DFT results

We ran r2SCAN+rVV10 on a surface O atom (bonded to 2 Hf, and to Si of the adsorbate; level with the adsorbate-free surface's top heavy atom) beside reacted SiCl4 (split into Cl3Si (on Hf and O) and Cl (on Hf)) on fluorinated m-HfO2(001) with 7.6 bridging F/nm² (0.95 nm⁻² coverage) (remark: one of several forms of this termination; the surface is metastable, as it has a lower form; other products may be lower) and found that its d(O–Hf) is 2.18 Å and its substrate–adsorbate bond distance d(O–Si) is 1.64 Å.